## WV in Pm-3m
DFT (PBE) results
remark: doubtful: it includes the strain energy of another functional's geometry
enthalpy of mixing ΔH_mix with respect to pure Im-3m vanadium and Im-3m tungsten: -76.05 meV/atom